Computed values

| formula | symmetry | system | theory | remark | result | experiment |
|---|---|---|---|---|---|---|
| MgZn$_{2}$SSe$_{2}$ | Cm | - | HSEsol | - | calculated E$_{gap}$ 2.8 eV | - |
| Nb$_{3}$Ni | Pm$\bar{3}$n | - | PBEsol | - | average volume per atom 16 Å^3/atom | - |
| Zn$_{3}$GaAlSe$_{6}$ | R3m | - | PBEsol | - | enthalpy of formation -0.6 eV atom⁻¹ | - |
| antifluorite Li$_{2}$O | - | uniaxial strain ε = +0.8% along [110] | PBEsol+D3 | - | calculated smallest valence-to-conduction band gap at the same k-point 5.392 eV | - |
| Cd3MgS2Se2 | P3m1 | - | PBEsol | doubtful | static dielectric constant ε$_{0}$ 9 | - |
| Na3Ta2BiO9 | P-3m1 | - | r²SCAN | - | effective mass of electrons 0.46 m₀ | - |
| SrInAlTeSe$_{3}$ | Aem2 | - | PBEsol | - | enthalpy of formation -1.0 eV atom⁻¹ | - |
| ScAuGe | F$\bar{4}$3m | - | r²SCANh | - | calculated E$_{gap}$ 0.7 eV | - |
| AgAlS$_{2}$ | P3m1 | - | LDA | - | calculated E$_{gap}$ 1.7 eV | AgAlS2 (chalcopyrite, I-42d): band gap = 3.13 eV |
| HfSi4C5 | P3m1 | - | SevenNet-0 (machine-learned potential) | doubtful: the cell is unstable against strain in DFT | modulus of rigidity (Hill average) 79.71 GPa; aggregate Young's modulus Y (VRH) 212.0 GPa; stiffness matrix element C11 357.8 GPa; stiffness matrix element C12 141.8 GPa; stiffness matrix element C13 117.3 GPa; stiffness matrix element C33 401.1 GPa | - |
| Pd$_{2}$PtCu | P4/mmm | - | PBEsol | - | bulk elastic modulus 214 GPa | - |
| Sn2C | I-4m2 | - | AM05 | - | electronic density of states near the Fermi level (within about 0.2 eV) 0.349 states/eV per atom | - |